DFT results

Task: estimate the r2SCAN+SOC result for a substitutional mercury impurity at the indium site in AuIn (P6_3/mmc, #194) (1 in 16) (remark: doubtful: it includes the strain energy of another functional's geometry).
Answer: substitution energy E_sub 0.54 eV

Q: What does DFT-HSE06 give for the (100) surface of Ir2Si (Pnma) (7.9 Å film) (remark: doubtful: it includes the strain energy of another functional's geometry)?
A: The specific surface energy is 2.73 J m⁻².

Q: What does SevenNet-l3i5 (machine-learned potential) give for La6GaSb2 (P-62m, #189)?
A: The elastic modulus C44 is 16.71 GPa, the Poisson's ratio (Voigt–Reuss–Hill average) is 0.388, the polycrystalline longitudinal sound velocity is 3.406 km s⁻¹, the v_t (polycrystal) is 1.455 km s⁻¹ and the Debye temperature (elastic) is 153.3 K.

Task: estimate the TM result for the (110) surface of RhPtCu4 (P4/mmm) (3.8 Å film).
Answer: work function 5.15 eV